Simulation summary

1. rhombohedral As2Cu3 (R32): r2SCAN+rVV10 magnetization M 0.0 μ_B/atom